DFT results

Within HSE, the Ti$_2$PtBa$_4$O$_{10}$(001) surface (Cmce, #64) (top layer a half-occupied layer of O, then TiO$_2$, from the bulk band edges) is found to have an electron affinity (EA) of 2.5 eV.
Within r2SCAN+U, the C2/c FeSiO$_3$ clinopyroxene(110) surface (top layer O, then Fe, from the bulk band edges) is found to have an electron affinity (EA) of 3.1 eV.
Within r²SCAN, the CuLaCaSe$_2$S(130) surface (Cmcm, #63) (top layer Cu, then CaS, from the bulk band edges) is found to have an electron affinity (EA) of 3.0 eV.
Within HSE, the AgLaTeS(10$\bar{1}$7) surface (R$\bar{3}$m, #166) (top layer S, then Te, from the bulk band edges) is found to have an electron affinity (EA) of 3.2 eV.
Within HSE, the CoSbS(110) surface (P2$_1$3, #198) (top layer CoSbS, then Co, from the bulk band edges) is found to have an electron affinity (EA) of 4.6 eV.
Within HSE, the (111) surface of RbHgSbSe3 (P21/c) (ending in RbHgSe over Se, from the bulk band edges) is found to have an electron affinity (EA) of 3.3 eV.
The (100) surface of In2MoO6 (P42/mnm) (ending in O over 2 O, from the bulk band edges) was studied in r²SCAN, where its electron affinity (EA) equals 6.5 eV.
In the lab, Si3N4 (amorphous) shows an electron affinity of 2.1 eV. Within HSE, the alpha-Si$_3$N$_4$(0001) surface (top layer 3 N, then 3 Si, from the bulk band edges) is found to have an electron affinity (EA) of 1.6 eV.
the K$_3$NS$_2$O$_6$·H$_2$O(001) surface (P$\bar{1}$, #2) (top layer H, then KO, from the bulk band edges) was studied in r²SCAN, where its electron affinity (EA) equals 0.6 eV.
the PtNa$_2$C$_2$(11$\bar{2}$0) surface (P$\bar{3}$m1, #164) (top layer PtNa2C2, then PtNa2C2, from the bulk band edges) was studied in r²SCAN, where its electron affinity (EA) equals 3.6 eV.
The (20-1) surface of CaAl4O7 (C2/c) (ending in Al over 2 O, from the bulk band edges) was studied in r²SCAN, where its electron affinity (EA) equals 2.0 eV.
Within r²SCAN, the ordered ZnGe$_{0.5}$Si$_{0.5}$N$_2$(100) surface (P2$_1$, #4) (top layer ZnGeN, then N, from the bulk band edges) is found to have an electron affinity (EA) of 3.1 eV.
Within HSE, the TeOF$_2$(10$\bar{1}$) surface (P2$_1$, #4) (top layer F, then F, 2 Te and O, from the bulk band edges) is found to have an electron affinity (EA) of 2.9 eV.
Within HSE, the (10-11) surface of Ca4NiO6 (R-3c) (ending in half a plane of Ni over O, from the bulk band edges) is found to have an electron affinity (EA) of 3.5 eV.
the Na$_2$ZnO$_4$H$_4$(001) surface (P2$_1$/c, #14) (top layer H (out of OH), then O, H, Na, O (out of OH) and Zn, from the bulk band edges) was studied in HSE, where its electron affinity (EA) equals 1.1 eV.
Within r2SCAN+rVV10, the (010) surface of Au2Sb3Xe2F19 (P-1) (ending in half a plane of F over Xe, from the bulk band edges) is found to have an electron affinity (EA) of 7.0 eV.
the AgCuIn2Te2Se2 (110) surface (C2) (outermost layer Cu, subsurface Se, from the bulk band edges) was studied in HSE, where its electron affinity (EA) equals 4.8 eV.
the In$_2$Sr$_3$O$_6$(101) surface (I4/mmm, #139) (top layer InO, then O, from the bulk band edges) was studied in r²SCAN, where its electron affinity (EA) equals 3.0 eV.
Within HSE, the (110) surface of cubic Rb2TiF6 (Fm-3m) (ending in 2 F over Rb2TiF2, from the bulk band edges) is found to have an electron affinity (EA) of 3.0 eV.
Measurements on SiC (4H, P63mc) find an electron affinity of 3.17 eV. the 14H-SiC(10$\bar{1}$1) surface (top layer Si (out of Si$_2$C$_2$), then SiC (out of Si$_3$C$_3$), C (out of SiC), Si (out of SiC), Si$_2$C$_2$ (out of Si$_3$C$_3$) and Si$_2$C$_2$, from the bulk band edges) was studied in r²SCAN, where its electron affinity (EA) equals 3.7 eV.
the ZnN$_6$(20$\bar{1}$) surface (C2, #5) (top layer a half-occupied layer of N, then N, from the bulk band edges) was studied in r²SCAN, where its electron affinity (EA) equals 2.9 eV.
Within HSE, the ordered GaSb$_{0.5}$P$_{0.5}$(101) surface (I$\bar{4}$2d, #122) (top layer a half-occupied layer of Sb, then Ga, from the bulk band edges) is found to have an electron affinity (EA) of 3.2 eV.
Within HSE, the (001) surface of Ga7AlO12 (P-1) (ending in O over 2 Ga, O and O, from the bulk band edges) is found to have an electron affinity (EA) of 3.9 eV.
Within HSE, the Fe$_3$CaO$_5$(001) surface (Cmcm, #63) (top layer a half-occupied layer of Fe, then O, from the bulk band edges) is found to have an electron affinity (EA) of 2.9 eV.